Computed values

crystal	symmetry	system	method	remark	result
ordered In0.25Ga0.75As	No. 38	neutral V_Ga (site 2 of 2), cell size N_atoms = 32	r²SCAN	-	average displacement of first-nearest-neighbor atoms away from the defect site -0.149 Å; largest atomic shift in the host crystal 0.222 Å
stannous oxide	-	N_O in a sheet, 1/18 substitution	r2SCAN+D3(BJ)	-	E_vac − EF 5.20 eV
ZrTiSi4	F222	neutral Si vacancy (next to 9 Si, 2 Ti and 3 Zr), 36-atom cell	GGA-PBEsol	-	density of states N(E) averaged over approximately EF ± 0.4 eV 0.424 states/eV per atom
ZrVSi	P4/nmm	neutral Si vacancy, 24-atom cell, from the pure elements	PET-MAD-S 1.6 (machine-learned potential)	-	defect formation energy 3.80 eV
MoSeTe	No. 51	nanosheet, 2 monolayers	PBE+D3(BJ)	-	ionization potential (IP) 4.83 eV
LuLa	-	(11-20)-cut slab, around 11 angstroms thick, outermost lanthanum swapped out for scandium	GGA-PBEsol	-	mean nearest-neighbor separation 3.338 Å; thickness between the outermost atoms 8.473 Å; nearest-neighbor distance between a substituted site and the rest of the film 3.281 Å
ordered W0.25Mo0.75S2	No. 25	Sb_Mo (site 3 of 3), 1/6 substitution	r2SCAN+rVV10	doubtful: it includes the strain energy of another functional's geometry	substitution energy E_sub 5.87 eV
(110)-oriented full-Heusler NbFe2Al surface	-	4.2-Å-thick slab	r²SCAN	doubtful	E_vac − EF 4.48 eV
(10-10)-oriented PtSeTe surface	No. 164	10.2-Å-thick slab	GGA-PBE	-	density of states N(E) averaged over approximately EF ± 0.2 eV 0.300 states/eV per atom
IrCoCu2Al4	No. 35	neutral V_Ir, cell size N_atoms = 32	GGA-PBEsol	doubtful: the average over energy may be far from the value at the Fermi level itself, and can even change the other way	density of states N(E) averaged over approximately EF ± 0.4 eV 0.201 states/eV per atom
InGaO3	Cm	neutral In vacancy (4-fold site), 30-atom cell	LDA	-	total magnetic moment per cell 3 Bohr magnetons; maximum site-projected spin moment 0.462 Bohr magnetons
(100)-oriented ZrTa2Ga9 surface	No. 12	6.9-Å-thick slab	LDA	-	E_vac − EF 4.38 eV